When the (001) surface of AgSn₂Bi in Cmcm, no. 63 (slab thickness = 8.5 Å) is calculated with PBEsol, the electronic DOS in a window of about ±0.2 eV centered on the Fermi energy is 0.556 states/eV per atom. When a neutral Ir antisite on the Cu site (Ir_Cu) in IrNiCu₂Al₄ in Cmm2, no. 35 (calculated in a cell of 32 atoms) is calculated with r²SCAN, the electronic DOS in a window of about ±0.4 eV centered on the Fermi energy is 0.208 states/eV per atom. We ran PBEsol on Pd on the Ge site (Pd_Ge) in orthorhombic CuGeO₃ (doped with 12.5% palladium) (remark: not the ground state) and found that its calculated ε(lowest unoccupied) − ε(highest occupied) is 0.264 eV. We ran HSE12s on a sheet of Hf2SnS6 in P-31m (1 layer) and found that its calculated min. direct gap is 2.188 eV. When Ge on the Al site (Ge_Al) in Cr₅Al in Cmmm, no. 65 (substituted fraction x = 1/4) is calculated with r²SCAN (remark: doubtful), the length of lattice vector a is 4.198 angstrom, the b-axis length is 12.59 angstrom, the c is 2.990 angstrom, the ⟨d⟩ from the doped site to its 14 NNs is 2.756 angstrom and the volumetric strain based on volume per atom is -1.035 %. When the (110) surface of PdNiZnIn in F-43m (6.5 Å film) is calculated with r²SCAN, the E_surf is 1.1 J/m². We ran PBEsol on La2AgAs in Cmcm and found that its cell volume per atom is 29 Å³/atom. We ran PBEsol on Mg₃Y₂ in P4/mmm, no. 123 and found that its electronic DOS in a window of about ±0.2 eV centered on the Fermi energy is 0.830 states/eV per atom, its VRH shear modulus G is 26.58 GPa, its Young's modulus (Voigt–Reuss–Hill average) is 66.18 GPa, its elastic constant C11 is 59.22 GPa, its elastic constant C12 is 35.90 GPa and its elastic constant C13 is 33.85 GPa.